First-principles data

CdPSe2S (C2/m), sheet, 1 layer by r2SCAN+D3(BJ) => ionization potential 6.0 eV